Compound; Symmetry; Method; Result
orthorhombic W2RhIr; No. 47; DFT (r2SCAN); "ε′(633 nm) 7.5; Im(ε) at 633 nm 35"
trigonal NaAc3Mn2O9; No. 164; r2SCAN+U; largest local spin moment inside an integration sphere 2.50 μB
ZnPtO3; R-3; DFT (r2SCAN); "average Bader charge of Zn 1.38 e; average Bader charge of Pt 1.60 e; average Bader charge of O -0.99 e"
TbCo3B2; P6/mmm; DFT (r2SCAN); "Tb-5d N(EF) per eV per Tb atom 0.20; Co-3d N(EF) per eV per Co atom 0.40; B-2p N(EF) per eV per B atom 0.19"
tetragonal La2Pd3CuGa4; No. 115; DFT (r2SCAN); "absorption cross section per unit volume of a small sphere in water from 400 to 700 nm 29 μm²/μm³; absorption cross section per unit volume of a small sphere in water from 700 to 1350 nm 4.8 μm²/μm³"
orthorhombic KBa2BiO5; No. 71; DFT (r2SCAN); "hole mass along the b-axis 2.1 m0; hole effective mass along the c axis 5.2 m0; hole effective mass along a 8.2 m0"
monoclinic Na2RuO3; No. 15; DFT (r2SCAN); "shear modulus of elasticity 63.5 GPa; E-modulus 159 GPa; transverse contraction ratio 0.25; mass density 4.86 g/cm^3; inverse volume compressibility 105 GPa; universal anisotropy index A^U 0.36"
tetragonal CeGa2Al2; No. 139; DFT (r2SCAN); "Drude plasma frequency 4.95 eV; square root of the mean-square Fermi velocity 6.02 ×10⁵ m/s; ρ0λ product 12.8 ×10⁻¹⁶ Ω m²; minimum unscreened plasma frequency 4.57 eV; maximum plasma frequency 5.62 eV; ρλ product along the best axis 10.1 ×10⁻¹⁶ Ω m²"
Ca3Sb2; Pnma; r2SCAN+rVV10; "average Bader volume per Ca atom 16.1 Å^3; average Bader volume per Sb atom 55.3 Å^3"
tetragonal Nb2MnCo9; No. 123; DFT (r2SCAN); "absorption cross section per unit volume of a small sphere in water from 400 to 700 nm 8.8 μm²/μm³; absorption cross section per unit volume of a small sphere in water from 700 to 1350 nm 3.2 μm²/μm³"
RbLiPbF6; P-31c; DFT (r2SCAN); theoretical direct band gap with SOC 4.45 eV
trigonal KMnScF6; No. 163; r2SCAN+U shifted to the HSE06 gap; "refractive index in the long-wavelength limit 1.42; ε_inf 2.02; 589 nm refractive index 1.43; birefringence Δn at long wavelengths 0.024; birefringence (λ = 589 nm) 0.025; Abbe number 75"
orthorhombic YNi6Sn6; No. 71; DFT (r2SCAN); "number of electrons in occupied 4d states per Y atom 2.5; occupied Y 4d band center relative to the Fermi level -3.03 eV; number of electrons in occupied 3d states per Ni atom 8.9; occupied Ni 3d band center relative to the Fermi level -1.85 eV; number of electrons in occupied 5s states per Sn atom 1.4; occupied Sn 5s band center relative to the Fermi level -7.97 eV"
orthorhombic SrMg5Zn2; No. 71; DFT (r2SCAN); "shear modulus of elasticity 21.7 GPa; E-modulus 54.9 GPa; transverse contraction ratio 0.26; mass density 2.97 g/cm^3; inverse volume compressibility 37.9 GPa; universal anisotropy index A^U 1.9"
triclinic V5Mo2Al2; No. 2; DFT (r2SCAN); "elastic modulus c45 -3.0 GPa; elastic modulus c46 -9.0 GPa; elastic modulus c56 7.0 GPa"
rhombohedral Ca5Mg2; No. 166; DFT (r2SCAN); "ε′(633 nm) -8.5; Im(ε) at 633 nm 4.8"